SnGeSi6 [I-4], 1 + 1 superlattice
functional: LMBJ
electron effective mass: 0.30 mₑ

Ta2S [P4/nmm]
functional: r2SCAN+D3(BJ)
near-Fermi-level density of states (DOS, window half-width ≈ 0.4 eV): 0.467 states/eV per atom